Calculated properties

SrMn3InAl7Te16 (P1) / HSE06 hybrid DFT / calculated energy band gap: 2.58 eV
Ga-jadeite (NaGaSi2O6), native sodium interstitial / r2SCAN meta-GGA / binding energy (BE) of one additional Na atom: -1.78 eV / insertion voltage for a single Na atom: -1.78 V
ThSiO4 (P21/c), (130) surface / r2SCAN meta-GGA / E_surf: 1.00 J/m²
HgMo2Te4 (R-3m) / r²SCAN+rVV10 / calculated energy band gap: 1.01 eV